Computed values

Task: estimate the optPBE-vdW result for CaMg2Pd3 (P4/mmm).
Answer: calculated VBM–CBM gap 0.00 eV

Task: estimate the DFT (PBEsol) result for Li$_{2}$Cu (P4/mmm).
Answer: volume per atom 14.1 A^3/atom

Task: estimate the MACE-MPA-0 (machine-learned potential) result for Zr$_{2}$LiS$_{4}$ (P2/m).
Answer: volume per atom 20.8 A^3/atom

Q: What does PET-OMat-S (machine-learned potential) give for Ru$_{3}$CN$_{2}$ (Amm2)?
A: The frequency of the lowest Γ-point optical mode (negative values denote imaginary frequencies) is -151.4 cm^-1.

Task: estimate the DFT-LDA result for Zn6SeTe5 (P3m1).
Answer: average electron effective mass 0.11 mₑ

Task: estimate the hybrid DFT (HSE06) result for CsNa$_{2}$Bi (Pmmn).
Answer: volume per atom 41.4 A^3/atom

Q: What does DFT (r2SCAN) give for SnCd$_{3}$SSe$_{3}$ (R3m)?
A: The volume per atom is 23.3 A^3/atom.

Q: What does MACE-MPA-0+D3(BJ) (machine-learned potential) give for Cs$_{2}$PtS$_{2}$ (Immm)?
A: The E$_{f}$ is -0.99 eV atom⁻¹.